According to r2SCAN-D4//ωB97X-D3(BJ), the reaction HfI(g) → Hf(g) + I(g) (remark: not checked against measurements; includes a large, rough spin-orbit shift; an atom's spin-orbit lowering may be too small) has a bond strength (BDE, 0 K) of 3.50 eV.

At the r2SCAN+rVV10 level, (Sc, Li) co-doped anatase TiO2 (1 Sc_Ti + 1 Li_i in 8 f.u.) (lowest-energy configuration found, zero stress, space group P1) (remark: not checked against measurements; functionals give different space groups) shows a calculated bandgap energy of 2.20 eV.

At the ωB97M-V//ωB97X-D3(BJ) level, gaseous ZnMe(CH2SiMe3) (name: methyl(trimethylsilylmethyl)zinc) shows a C 2p component of the MO emptied upon vertical ionization of 87 %, a C 2s component of the MO emptied upon vertical ionization of 4 %, a contribution from outside the free atoms' occupied shells to the orbital emptied by vertical ionisation of 4 % and a √⟨r²⟩ of the orbital emptied upon vertical ionization of 2.3 Å.

At the ωB97M-V//ωB97X-D3(BJ) level, gaseous Ta(NEt)I3 (name: (ethylimido)triiodotantalum) shows an I 5p component of the MO emptied upon vertical ionization of 53 %, a N 2p component of the MO emptied upon vertical ionization of 33 %, a Ta 5d component of the MO emptied upon vertical ionization of 6 %, a H 1s component of the MO emptied upon vertical ionization of 5 % and a √⟨r²⟩ of the orbital emptied upon vertical ionization of 2.5 Å.

According to PBE0-D3(BJ)/SMD//B3LYP-D4, the aqueous cleavage of the Al-O bond of Al(OH)2(H2O)-OSi(OH)3 (a cluster model of a silicate of Al) by HF2⁻ with NH4⁺ (3 extra explicit H2O, [preassociated etchant] = 1 M, via initial coordination of the entering group to the metal) (remark: this method missed its lab check; includes the metal's uptake of water; the metal may hold too few waters; forms with a further bridge, which can be much lower, were left out) has a Gibbs energy ΔG at 25 °C of the third intermediate referenced to the separated reactants (uncleaved bond, new ligand other than water at the metal centre) of -45.2 kJ/mol and a free energy of the product complex with respect to the isolated reactants at 25 °C of -64.5 kJ/mol.

At the r2SCAN meta-GGA level, a Zn atom (neighbours O at 1.85, 1.90 and 1.93 Å; nearest metal Ga at 3.18 Å; 2.32 Å from the defect) at an O vacancy (charge +2; the missing O was bonded to 1 In and 2 Zn; nearest metals In at 2.1 Å, Zn at 2.3 Å, Zn at 3.0 Å, Ga at 3.3 Å and Zn at 3.4 Å) in non-crystalline In–Ga–Zn oxide with [In]:[Ga]:[Zn] = 1:3:6 (remark: such values missed their lab check; a learned potential made the glass) shows a ⁶⁷Zn quadrupolar coupling constant C_Q of 56.2 MHz and an electric-field-gradient (EFG) asymmetry η of 0.17.

At the ωB97M-V//ωB97X-D3(BJ) level, the Cl⁻ + NH⁺ ion-pair channel of gas-phase NHCl under electron impact (remark: not checked against measurements; a ground state's spin is unsure) shows a 0 K thermochemical limit for the reaction of 12.55 eV.

At the transition-state theory on r2SCAN+rVV10 level, the reaction Si-O + H2O → Si-OH + H-O of one molecule with one Si-O bond in amorphous organosilicate dielectric (SiCOH) with a CH2 bridge fraction of 0.25 (model composition Si32C16O48H32) (single site chosen for a low-energy transition state: bond length 1.63 Å, Si under attack with 3 O and 1 C neighbors, departing O with 2 Si neighbors and a bond angle of 138°) (remark: not checked against measurements; the glass is a bond-switching model; the highest of 2 saddles; rough, as the saddle's unstable mode wasn't resolved; no tunnelling or back reaction) shows a log10 prefactor (s⁻¹, incl. ZPE term, 25 °C) of 11.2, a decadic logarithm of the rate coefficient in s⁻¹ for a molecule in the site neighbouring the bond at 400 °C of 1.6, a base-10 logarithm of the per-bond reaction rate in s⁻¹ under equilibrium with the gas phase (p = 1 bar, T = 400 °C) of -1.2, a log10 prefactor (s⁻¹, incl. ZPE term, 400 °C) of 11.0, a decadic logarithm of the rate coefficient in s⁻¹ for a molecule in the site neighbouring the bond at 900 °C of 5.5 and a base-10 logarithm of the per-bond reaction rate in s⁻¹ under equilibrium with the gas phase (p = 1 bar, T = 900 °C) of 1.6.

According to HSE06 on r2SCAN geometries, an In atom (with a share of the trapped electrons; neighbours O at 2.16, 2.16, 2.21 and 2.29 Å; nearest metal Zn at 2.79 Å; 1.71 Å from the defect) at an O vacancy (charge 0; the missing O was bonded to 1 In and 3 Zn; nearest metals Zn at 1.6 Å, In at 1.7 Å, Zn at 1.8 Å, Zn at 2.8 Å and Zn at 3.3 Å) in amorphous-phase InGaZnO4 (remark: such values missed their lab check, which had only other elements; a learned potential made the glass; includes a lasting rearrangement of the glass) has a ¹¹⁵In C_Q of -156 MHz and an electric-field-gradient (EFG) asymmetry η of 0.62.

According to r2SCAN-D4//ωB97X-D3(BJ), the gas-phase electron-impact dissociative ionization PHCl + e⁻ → Cl⁺ + PH + 2e⁻ (remark: not checked against measurements) has a 0 K thermochemical limit for the reaction of 16.41 eV.

According to optB88-vdW//rev-vdW-DF2, F/Mo5Si3(110) adlayer system with atomic F on the Si termination (in-plane cell area 1.01 nm²) (remark: not checked against measurements; the surface itself rearranges; may be far too high, as forms that rebuild the surface were set aside) has an average formation energy per adsorbate at a coverage of 16.9 nm⁻², relative to gas-phase F2 of -3.57 eV.

According to LAK on r2SCAN geometries, an O atom (bonded to 2 Ga and 1 Zn; 3.72 Å from the defect) at interstitial H (charge -1; as a hydroxyl; nearest metals Ga at 2.4 Å, Zn at 2.6 Å, In at 3.0 Å, Ga at 3.1 Å and Zn at 3.3 Å) in non-crystalline In–Ga–Zn oxide with [In]:[Ga]:[Zn] = 1:3:2 (remark: such values missed their lab check; a learned potential made the glass; metals trap two of the electrons, and in HSE06 such forms are almost never as stable as charge +1; includes a lasting rearrangement of the glass) has an oxygen-17 quadrupolar coupling C_Q of 3.82 MHz.

According to PBE0-D3(BJ) on r2SCAN+rVV10 geometries, one He atom in low-density amorphous SiO2 network (lowest-energy site in one cell, centered 3.04 Å from the nearest atom of the pristine glass, shortest contact He–O 3.04 Å) (remark: not checked against measurements; the glass is a bond-switching model) has a solution energy E_sol (gas-phase reference, negative = bound) of -0.05 eV.

According to RPBE ΔSCF on r2SCAN+rVV10 geometries, a surface Co atom (bonded to 7 Si, and to Se of the adsorbate; 0.5 Å below the adsorbate-free surface's top heavy atom) beside reacted H2Se (split into HSe (on Co and Si) and H (on Co)) on clean Si-Co-Si trilayer-terminated CoSi2(111) (adsorbate coverage of 0.91 per nm²) (remark: its lab check passed, but had no case like this; its calibration, in a metal, may not carry over; other products may be lower) has a Co 2p3/2 core-level binding energy (CLBE, Fermi-level reference, aligned to one measured peak) of 778.39 eV.

According to harmonic transition-state theory on optB88-vdW//rev-vdW-DF2, BH3* + Cl* → BH2* + HCl* on Ru(0001) (remark: the same calculation in rev-vdW-DF2 missed its lab check on barriers; no saddle, and the path may rise further) has a log10 of the site-normalized forward rate constant in s⁻¹ at unit coverages, 200 °C of -6.6, a log10 of the site-normalized forward rate constant in s⁻¹ at unit coverages, 300 °C of -2.8, a log10 of the site-normalized forward rate constant in s⁻¹ at unit coverages, 400 °C of 0.0 and a log₁₀(k_−1/s⁻¹), reverse step, per site with θ = 1 for each reacting adsorbate, T = 300 °C of 12.8.

According to HSE06 ΔSCF, an In atom (bonded to 5 O at 1.99 to 2.34 Å; 2.9 Å from the defect's centre; 0.5 Å into the amorphous SiO2 from the interface) at an O vacancy with added Cl (charge +1; 0.6 Å into the amorphous InGaZnO4 from the interface) in a stack of a-SiO2-coated a-InGaZnO4 (remark: atoms' shifts narrowly missed their lab check; one small model of the interface; includes a wider rearrangement of the stack) has an In 3d core-level shift relative to the same atom in the defect-free structure of 0.45 eV.

According to DFT-LDA, cation-codoped polar orthorhombic ZrO2 containing Al (12.5% of cation sites) and Nb (12.5% of cation sites) (zero stress, one Zr24Al4Nb4O64 special quasirandom structure (SQS)) (remark: not checked against measurements) has an ε_∞ (mean) of 5.50.

According to HSE06 on r2SCAN geometries, an O atom (bonded to 2 In and 2 Zn; 2.72 Å from the defect) at interstitial H (charge -1; as a hydroxyl; nearest metals Zn at 2.3 Å, Zn at 2.3 Å, Zn at 2.5 Å, In at 2.7 Å and In at 3.1 Å) in non-crystalline In–Ga–Zn oxide with [In]:[Ga]:[Zn] = 4:2:3 (remark: such values missed their lab check; a learned potential made the glass; it may ionize in a larger cell; metals trap two of the electrons, and in HSE06 such forms are almost never as stable as charge +1; the sign means little, as η is near 1) has an oxygen-17 quadrupolar coupling C_Q of 2.21 MHz.

According to r2SCAN+rVV10, SiMe3Cl adsorbed on bare Ge(100), with buckled dimers (p(2×2)) (molecular adsorption, coverage 0.78 nm⁻²) has a shortest bond from adsorbate Cl to surface Ge of 2.71 Å and a largest change in Si–Cl bond distance upon adsorption of 0.050 Å.

According to rev-vdW-DF2, cyclo[CCHCHCHCH] adsorbed on Mo(111) has a total net Bader charge summed over the adsorbate atoms of -0.97 e, a work function shift on adsorption at 1 adsorbate per 1.2 nm² of -0.22 eV and a highest unscaled harmonic adsorbate frequency ω_max of 3148 cm⁻¹.

At the HSE06 on r2SCAN geometries level, an In atom (bonded to 5 O at 2.04 to 2.25 Å) (the higher in coupling of 2 such) in In-Ga-O in the amorphous phase (In:Ga at. ratio 3:1) (defect-free quenched configuration #1) (remark: such values missed their lab check, which had only other elements; a learned potential made the glass) shows a ¹¹⁵In C_Q of 251 MHz.

According to ωB97M-V//ωB97X-D3(BJ), the gas-phase dissociation PH2(SiMe3)⁺ → PH2⁺ + SiMe3 (remark: not checked against measurements) has a fragmentation energy at 0 K of 4.68 eV.

According to GGA-PBEsol, Ti at the Σ9 (114)[1-10] symmetric tilt grain boundary in fcc Cu (0.92 solute atoms per nm²) (remark: the same calculation in r2SCAN missed its lab check; a lower structure may exist) has a minimum segregation energy over all sites, relative to the most stable bulk Cu site (negative if bound) of -0.41 eV.

At the harmonic transition-state theory on rev-vdW-DF2 level, SiFI2(ads) → SiI2(ads) + F(ads) on hexagonal MoSi2(10-11) (Si termination) (remark: this method missed its lab check on barriers; the surface itself rearranges) shows a log₁₀(k_−1/s⁻¹), reverse step, per site with θ = 1 for each reacting adsorbate, T = 300 °C of 4.5.